Within band alignment (HSE06, as a correction to r2SCAN+rVV10), a (100)-oriented surface of zircon-type holmium orthovanadate (remark: 4f levels left out) is found to have a HSE06 limiting injection barrier from Si of 0.08 eV, a HSE06 hole barrier Φh from Si at the lowest-energy surface of 3.27 eV and an electron barrier height Φe from Si at the most stable surface calculated with HSE06 of 0.08 eV.
A (100)-oriented surface of cubic double perovskite TaScBa2O6 was studied in band alignment (HSE06, as a correction to r2SCAN+rVV10) (remark: from the mean of two faces 2.3 eV apart), where its HSE06 limiting injection barrier from Si equals 0.23 eV, its HSE06 hole barrier Φh from Si at the lowest-energy surface equals 0.23 eV and its electron barrier height Φe from Si at the most stable surface calculated with HSE06 equals 3.34 eV.